DFT results

## Zn3SSe2 (I-4m2), As substituting for Se, 1 in 10
PBEsol results
remark: doubtful: the moment doesn't fit the electron count, so bands are partly filled on this k-mesh
net spin magnetic moment per cell: 0.750 μB
maximum local spin moment: 0.134 μB

## TiMoC (R3m)
HSE06 results
remark: doubtful: it includes the strain energy of another functional's geometry
formation energy from the elements: -0.46 eV/atom

## ZnIn$_2$SSe$_3$ (No. 1), neutral $\mathrm{Vac_{S}}$ defect, 35-atom supercell, elemental reference states
PBEsol results
defect formation energy: 2.03 eV

## LaY3O6 (R3), Hf substituting for La, 1 in 4
r2SCAN results
cell parameter a: 5.872 angstrom
c-axis length: 14.91 angstrom
⟨d⟩ from the doped site to its 6 NNs: 2.224 angstrom
relative change in mean atomic volume: -2.407 %

## (10$\bar{1}$0)-oriented YTaN$_2$ surface (No. 166), 3.7 Å thick layer
N12 results
remark: doubtful: it includes the strain energy of another functional's geometry
surface energy γ: 2.18 J/m2

## Nb3Ru4Al (P4/mmm), (110) surface, 6.5 Å film
r²SCAN+SOC results
remark: doubtful: it includes the strain energy of another functional's geometry
surface energy γ: 2.28 J/m2

## trigonal WNb6CN6 (P3m1), Ta_Nb (site 2 of 6), 16.7% Ta doping
MS0 results
density of states within about 0.4 eV of the Fermi energy: 0.133 states/eV per atom

## SnGe$_5$N$_8$ (No. 82)
r2SCAN results
cell parameter a: 6.907 angstrom
c-axis length: 6.980 angstrom

## MgCdZn$_2$Te$_4$ (No. 160)
HISS results
theoretical largest gap near E$_F$: 2.216 eV
theoretical HOMO-LUMO gap: 2.216 eV

## (10$\bar{1}$0)-oriented Hf$_3$Ti$_3$GeSi$_2$ surface (No. 189), 12.1 Å thick layer
PBEsol results
vacuum work function: 3.94 eV

## Mg$_3$TiNi$_4$ (No. 123)
r2SCAN results
cell parameter a: 2.990 angstrom
c-axis length: 12.31 angstrom
density ρ: 5.362 g/cm³
avg. NN distance r$_{NN}$: 2.580 angstrom
minimum atomic pair distance r$_{min}$: 2.508 angstrom

## (110)-oriented CaYPt$_2$ surface (No. 225), 7.3 Å thick layer
HSE06 results
theoretical band-gap energy: 0.00 eV